Computed values

compound  system  functional  remark  result
clean (100) surface of TiN  N atom (bonded to 2 C and Hf, and to Ti of the surface; N-C 1.47 Å, N-Hf 2.16 Å, N-surface Ti 2.29 Å) of intact adsorbed HfCp(NMe2)3, coverage 0.86 × 10¹⁴ cm⁻²  PBEsol ΔSCF on r2SCAN+rVV10 geometries  not checked against measurements; the hole is probably overscreened in this small cell  core-level N 1s binding-energy shift (relative to N bonded to 2 C and Hf in gaseous HfCp(NMe2)3, a mean over 3 such atoms, after adding the adsorbate-free surface's work function) -0.60 eV
Nb2O5 glass  one Kr atom, most favorable site in one cell, center to nearest glass atom 2.92 Å before insertion, shortest contact after insertion 3.17 Å for Kr–O  r2SCAN+rVV10  not checked against measurements; a learned potential made the glass; bonds of the glass change  solution energy E_sol (gas-phase reference, negative = bound) -0.31 eV; ZPE term in the dissolution energy 0.01 eV